Computed values

AM05 predicts that Cd4SeTe3 (R3m) has a calculated electronic band gap of 0.45 eV.
HSE03 predicts that tantalum niobium oxide (TaNbO5) (Cmcm) has a calculated electronic band gap of 2.35 eV.
PBE0@PBE gives MgCdS2O8 (Amm2) a calculated electronic band gap of 6.52 eV.
vdW-DF-C09 predicts that Ba6SiGeO10 (I-42m) has a calculated electronic band gap of 3.27 eV.